First-principles data

W/W(110), single adatom at a close-packed step
functional: transition-state theory on r2SCAN+rVV10
remark: this method missed its lab check on barriers; the slab's magnetism may be an artefact
Γ$_{edge}$ per path for hops along the step foot at 25 °C: 0.00062 s⁻¹
Γ$_{edge}$ per path for hops along the step foot at 100 °C: 0.84 s⁻¹
Γ$_{edge}$ per path for hops along the step foot at 250 °C: 3100 s⁻¹
Γ$_{edge}$ per path for hops along the step foot at 400 °C: 300000 s⁻¹

single gas-phase pair of neutral Be and In atoms, lowest of the calculated electronic states
functional: scalar-relativistic r2SCAN
HOMO energy at 0.4 Å: -5.14 eV
HOMO energy at 0.45 Å: -5.27 eV
HOMO energy at 0.5 Å: -5.40 eV
HOMO energy at 0.6 Å: -4.89 eV
HOMO energy at 0.7 Å: -5.93 eV
HOMO energy at 0.8 Å: -5.79 eV

NH3 adsorbed on bare cubic TaN(100), distorted, coverage 0.65 per nm², intact
functional: RPA@PBEsol//r2SCAN+rVV10
remark: not checked against measurements; the thin slab distorts; the surface is metastable, as it has a lower form
adsorbate binding energy E$_{b}$ (more negative = stronger binding): -1.25 eV

reaction TiI* + H* → Ti* + HI* on Al-terminated γ-TiAl(110)
functional: r2SCAN+rVV10//rev-vdW-DF2
remark: this method puts whole depositions too far uphill; the energy of spin polarization is rev-vdW-DF2's; the slab's lower magnetic state isn't used
reaction energy with each species adsorbed separately: 2.81 eV

non-crystalline Si$_{3}$N$_{4}$ with 4.3 surface NH$_{2}$ and 4.3 surface NH per square nanometer, reaction C5H9O2* + H* → tBuCOOH at a full inhibitor layer of pivalic acid (bound by tBuCOOH + NH2* → C5H9O2* + NH3; 3.4 per nm²), cell footprint 1.16 nm²
functional: transition-state theory on r2SCAN+rVV10
remark: this method missed its lab check on layers' densities and losses; a higher saddle may lie on the way; its edge-sharing tetrahedra may be unusually reactive; one patch of a glass that a learned potential made; the slab has a lower form
Arrhenius activation energy E$_{a}$,f of the forward step, T = 250 °C: 3.12 eV
log10 A$_{fwd}$ (pre-exponential in s⁻¹, T = 250 °C): 13.5
common logarithm of the forward-reaction rate coefficient in s⁻¹ at 250 °C: -16.5
lg(k$_{rev}$/s⁻¹), T = 250 °C: -0.1

the gas-phase dissociation InCl3(NMe3) → InCl3 + NMe3
functional: PBE0-D3(BJ)//ωB97X-D3(BJ)
remark: not checked against measurements
bond dissociation energy (BDE) at 0 K: 1.52 eV

single gas-phase pair of neutral Mg and Xe atoms, lowest of the calculated electronic states
functional: scalar-relativistic r2SCAN
HOMO energy at 3 Å: -4.20 eV
HOMO energy at 3.25 Å: -4.40 eV
HOMO energy at 3.5 Å: -4.55 eV
HOMO energy at 3.75 Å: -4.65 eV
HOMO energy at 4 Å: -4.72 eV

clean Cu(111), reaction RuO4 → RuO4* (between the inhibitors) at a full inhibitor layer of butylphosphonic acid (bound by BuPO3H2 → PC4H10O3* + ½ H2; 5.4 per nm²), less one molecule per cell,, cell footprint 1.48 nm²
functional: r2SCAN+rVV10
remark: not checked against measurements; the inhibitors move aside, over an unknown barrier; the reference layer relaxed to a lower form; the top may be a constrained point on the way into the layer
E$_{TS}$ relative to the separated reactants: -0.40 eV